DFT results

With r²SCAN, we obtain for Ba6La2Al4O15 (Cmc21) a net magnetic moment of 0.00 μB per atom.
Calculations on ordered LiPd2Ge0.5Si0.5 (P4/mmm) with r2SCAN+rVV10 yield a net magnetic moment of 0.00 μB per atom.